First-principles data

* HCl* dissociation to Cl* and H* on the Cu(111) surface: rev-vdW-DF2 Cl-H distance in the transition state (breaking bond) 1.61 Å, magnitude of the transition state's imaginary frequency (rigid slab) 695 cm-1, net Bader charge on the adsorbate in the transition state -0.32 e, zero-point correction to the forward barrier -0.10 eV